Computed values

Crystal	Symmetry	System	observed	Theory	Remark	Result
ordered Sn0.25Si0.25Ge0.5	P-4m2, No. 115	neutral Sn vacancy defect (Vac_Sn), vs. pure elements, 32 atoms/cell	-	r2SCAN+rVV10	doubtful	energy of formation 2.3 eV
MgOSc2	R3m, No. 160	-	-	MACE-MPA-0 (machine-learned potential)	-	enthalpy of formation -1.5 eV per atom
Sc5HfZn6	-	(010) film, about 14 Å thick ({110} on the underlying cubic axes), with Y for the outermost Sc	-	HSEsol	-	average DOS within approximately ±0.2 eV of the Fermi level 0.715 states/eV per atom
CaB2NbO6	R-3	neutral Nb vacancy, 40-atom cell	-	HSE06	-	average DOS within approximately ±0.4 eV of the Fermi level 0.248 states/eV per atom
H4IN	P4/nmm, No. 129	2D form, 2-layer slab	-	LDA	-	electron effective mass m* 0.38 m0
(001)-oriented thallium metaperiodate surface	I41/a, No. 88	film thickness 12.6 Å	-	r2SCAN+SOC	-	ionization potential 7.6 eV
BrInO4Sb2	P4/mmm, No. 123	-	-	r2SCAN	-	calculated maximum gap around the Fermi energy 1.375 eV; calculated energy gap between occupied and unoccupied states 1.375 eV
V7Co6	-	(10-11) film, about 8 Å thick, with Fe for the outermost Co	-	PBEsol	doubtful: the cells may differ in a second way, such as a distortion that only some of them made, so their differences needn't come from the stated change	magnetic moment per atom 0.2 μ_B/atom
potassium metaniobate	R-3, No. 148	-	KNbO3 (distorted perovskite, Amm2): density 4.62 g/cm³	r2SCAN	-	a-axis length 5.459 Å; lattice parameter c 17.69 Å; ρ_calc 3.930 g/cm^3; mean nearest-neighbour (NN) spacing 2.057 Å; minimum atomic pair distance r_min 1.908 Å
Ca2GaGe4Ni3	P-4m2, No. 115	neutral Ni antisite on the Ge site (Ni_Ge) (site 2 of 3), vs. pure elements, 30 atoms/cell	-	r2SCAN+rVV10	-	energy of formation 0.9 eV
VSe5	Cmcm	sheet, 1 layer	-	LDA	-	work function φ 4.6 eV
TiMnS4	P2/m	sheet, 1 layer	-	r2SCAN+rVV10	-	maximum atom-resolved spin moment 3.039 μB
In3S4	I41/amd, No. 141	-	-	PBEsol	-	average DOS within approximately ±0.4 eV of the Fermi level 0.323 states/eV per atom
Sr2MgBiP	Cmc21	-	-	r2SCAN	-	polycrystalline shear wave velocity 2.290 km s⁻¹; elastic-constant Debye temperature T_D 239.9 K
AgGe2PdSr	I-4m2, No. 119	Ga at the Ge position (Ga_Ge), substitution level 1/10	-	r2SCAN	-	substitutional energy 0.0 eV
KMnCl3	P21/m	-	-	PBEsol	not the ground state	magnetic moment per atom 1.0 μ_B/atom